{"formula": "Ni₂Pt₃Fe", "sg": "Cmmm", "case": "neutral V_Ni center (site 2 of 3), cell size N_atoms = 36", "xc": "r²SCAN+rVV10", "D(E) averaged from about 0.4 eV below to about 0.4 eV above EF [states/eV per atom]": 0.783, "spin polarisation of the electronic states near the Fermi level [%]": -54.87, "net spin magnetisation per cell [μ_B]": 36.95, "largest on-site spin moment [μ_B]": 3.450}
{"formula": "Mg2La3In", "sg": "C2/m", "case": "Ge substituting for In, 1 in 4", "xc": "PBEsol", "D(E) averaged from about 0.4 eV below to about 0.4 eV above EF [states/eV per atom]": 0.920}
{"formula": "kotulskite (palladium monotelluride)", "xc": "rev-vdW-DF2", "D(E) averaged from about 0.4 eV below to about 0.4 eV above EF [states/eV per atom]": 0.530}
{"formula": "Nb₄TaSr₂O₉", "sg": "P4/mmm", "case": "C_O center (next to 2 Ta), 1/18 substitution", "xc": "r2SCAN", "D(E) averaged from about 0.4 eV below to about 0.4 eV above EF [states/eV per atom]": 0.172}
{"formula": "Al₁₁RuY", "sg": "P1̄", "case": "neutral Nᵢ center, cell size N_atoms = 26", "xc": "HSE06", "D(E) averaged from about 0.4 eV below to about 0.4 eV above EF [states/eV per atom]": 0.313}
{"formula": "Nb₂HfB₄", "sg": "Immm", "case": "neutral Hf_Nb center, cell size N_atoms = 35", "xc": "HISS", "D(E) averaged from about 0.4 eV below to about 0.4 eV above EF [states/eV per atom]": 0.132}
{"formula": "Sn₂YMg", "sg": "I4̄2m", "case": "neutral Mg_Y center (12-fold site), cell size N_atoms = 32", "xc": "LDA", "D(E) averaged from about 0.4 eV below to about 0.4 eV above EF [states/eV per atom]": 0.321}
{"formula": "InZn₂Au₂", "sg": "I4/mmm", "case": "neutral Zn_In center, cell size N_atoms = 25", "xc": "TM", "D(E) averaged from about 0.4 eV below to about 0.4 eV above EF [states/eV per atom]": 0.335}